First-principles data

GaNbSe4 in P2/m; PBE+D2; density of states within about 0.2 eV of the Fermi level: 0.345 states/eV per atom
WZ indium(III) phosphide, under uniaxial strain of +0.8% in the [1-100] direction; PBE; lowest optical phonon at the zone centre (negative if imaginary): 46.72 cm⁻¹